## one H2O molecule on free-standing graphene with a 16-atom hole (four rings, fused as in pyrene) whose 10 rim atoms each carry one F, in its physisorption well
r²SCAN+rVV10 results
distance d_CM along the surface normal from the sheet's mid-plane to the centre of mass: 1.85 angstrom
in-plane distance from the molecule's centre of mass to the defect centre: 2.40 angstrom
angle between the line from the molecule's O to the mean of its H and the normal that points away from the sheet: 126 degrees
charge carried by the molecule according to Bader partitioning: 0.01 e
minimum molecule–sheet distance d(H_mol–F_sheet): 2.11 angstrom
l_max of the O-H bonds in the molecule: 0.965 angstrom